* crystalline Pt₃Mo on top of amorphous Al₂O₃, interfacial oxygen 4.5 nm⁻²: r2SCAN (remark: a learned potential made the glass; this method failed its lab check) effective work function of the metal on the dielectric 5.990 eV
* crystalline WZrC₂ on top of amorphous HfO₂, interfacial oxygen 4.5 nm⁻²: r2SCAN (remark: a learned potential made the glass; this method failed its lab check) effective work function of the metal on the dielectric 3.817 eV
* largely disordered Mo₃Ca on top of amorphous HfSiO₄, interfacial oxygen 4.5 nm⁻²: r2SCAN (remark: a learned potential made the glass; this method failed its lab check) effective work function of the metal on the dielectric 3.664 eV
* largely disordered NbPt on top of amorphous ZrO₂, interfacial oxygen 4.5 nm⁻²: r2SCAN (remark: a learned potential made the glass; this method failed its lab check) effective work function of the metal on the dielectric 4.218 eV
* largely disordered Zr₃Ti on top of amorphous ZrO₂, interfacial oxygen 4.5 nm⁻²: r2SCAN (remark: a learned potential made the glass; this method failed its lab check) effective work function of the metal on the dielectric 3.546 eV
* NiRe on top of amorphous ZrO₂: r2SCAN (remark: a learned potential made the glass; this method failed a lab check: effective work function on HfO₂) effective work function of the metal on the dielectric 4.360 eV
* crystalline ScWN2 on amorphous HfO2 with 4.5 O/nm² between them: r2SCAN (remark: a learned potential made the glass; this method failed its lab check) effective work function of the metal on the dielectric 4.429 eV
* Lu₃Zr on top of amorphous SiO₂: r2SCAN (remark: a learned potential made the glass) effective work function of the metal on the dielectric 3.288 eV, work function of the separated electrode 2.912 eV, unrelaxed W_sep 2.915 J m-2
* Mo₃In on top of amorphous SiO₂: r2SCAN (remark: a learned potential made the glass) effective work function of the metal on the dielectric 4.210 eV, work function of the separated electrode 4.268 eV, unrelaxed W_sep 0.307 J m-2
* crystalline W3MoN4 on amorphous Al2O3 with 7 O/nm² between them: r2SCAN (remark: a learned potential made the glass; this method failed its lab check) effective work function of the metal on the dielectric 4.738 eV
* Ti₃Ir on top of amorphous ZrO₂: r2SCAN (remark: a learned potential made the glass; this method failed a lab check: effective work function on HfO₂) effective work function of the metal on the dielectric 3.707 eV
* crystalline W3MoC4 on amorphous ZrO2: r2SCAN (remark: a learned potential made the glass; this method failed its lab check) effective work function of the metal on the dielectric 4.222 eV
* largely disordered AlBe on top of amorphous HfO₂: r2SCAN (remark: a learned potential made the glass; this method failed its lab check) effective work function of the metal on the dielectric 3.577 eV
* Tl₃Hf on top of amorphous SiO₂: r2SCAN (remark: a learned potential made the glass) effective work function of the metal on the dielectric 3.796 eV, work function of the separated electrode 3.728 eV, unrelaxed W_sep 0.078 J m-2
* crystalline Ru₃Pt on top of amorphous HfSiO₄: r2SCAN (remark: a learned potential made the glass; this method failed its lab check) effective work function of the metal on the dielectric 5.300 eV
* Sr₃Be on top of amorphous Al₂O₃: r2SCAN (remark: a learned potential made the glass; this method failed a lab check: effective work function on HfO₂) effective work function of the metal on the dielectric 3.199 eV
* crystalline HfNbN₂ on top of amorphous Al₂O₃, interfacial oxygen 7 nm⁻²: r2SCAN (remark: a learned potential made the glass; this method failed its lab check) effective work function of the metal on the dielectric 5.111 eV
* crystalline W3Hf on amorphous HfO2 with 7 O/nm² between them: r2SCAN (remark: a learned potential made the glass; this method failed its lab check) effective work function of the metal on the dielectric 3.939 eV
* Cd₃La on top of amorphous Al₂O₃: r2SCAN (remark: a learned potential made the glass; this method failed a lab check: effective work function on HfO₂) effective work function of the metal on the dielectric 3.621 eV
* Ag3W on amorphous SiO2: r2SCAN (remark: a learned potential made the glass) effective work function of the metal on the dielectric 3.950 eV, work function of the separated electrode 4.074 eV, unrelaxed W_sep 0.235 J m-2
* crystalline Ti₃HfC₄ on top of amorphous ZrO₂, interfacial oxygen 4.5 nm⁻²: r2SCAN (remark: a learned potential made the glass; this method failed its lab check) effective work function of the metal on the dielectric 3.436 eV
* largely disordered Y₃Rh on top of amorphous ZrO₂, interfacial oxygen 7 nm⁻²: r2SCAN (remark: a learned potential made the glass; this method failed its lab check) effective work function of the metal on the dielectric 3.549 eV
* Ni on top of amorphous Al₂O₃: r2SCAN (remark: a learned potential made the glass; this method failed a lab check: effective work function on HfO₂) effective work function of the metal on the dielectric 4.542 eV
* CuPt on top of amorphous ZrO₂: r2SCAN (remark: a learned potential made the glass; this method failed a lab check: effective work function on HfO₂) effective work function of the metal on the dielectric 4.735 eV
* largely disordered AuSr on amorphous HfSiO4: r2SCAN (remark: a learned potential made the glass; this method failed its lab check) effective work function of the metal on the dielectric 3.517 eV
* Sr₃Ir on top of amorphous Al₂O₃: r2SCAN (remark: a learned potential made the glass; this method failed a lab check: effective work function on HfO₂) effective work function of the metal on the dielectric 3.262 eV
* crystalline Mo₃AlC₄ on top of amorphous Al₂O₃, interfacial oxygen 7 nm⁻²: r2SCAN (remark: a learned potential made the glass; this method failed its lab check) effective work function of the metal on the dielectric 4.309 eV
* crystalline Mo₃TaC₄ on top of amorphous HfO₂, interfacial oxygen 4.5 nm⁻²: r2SCAN (remark: a learned potential made the glass; this method failed its lab check) effective work function of the metal on the dielectric 4.108 eV
* crystalline NbAlN₂ on top of amorphous HfO₂, interfacial oxygen 7 nm⁻²: r2SCAN (remark: a learned potential made the glass; this method failed its lab check) effective work function of the metal on the dielectric 4.690 eV
* crystalline WZrC2 on amorphous ZrO2: r2SCAN (remark: a learned potential made the glass; this method failed its lab check) effective work function of the metal on the dielectric 3.874 eV
* Al₃Ru on top of amorphous HfSiO₄: r2SCAN (remark: a learned potential made the glass; this method failed a lab check: effective work function on HfO₂) effective work function of the metal on the dielectric 3.956 eV
* Hf₃Ni on top of amorphous HfO₂: r2SCAN (remark: a learned potential made the glass; this method failed a lab check: effective work function on HfO₂) effective work function of the metal on the dielectric 3.483 eV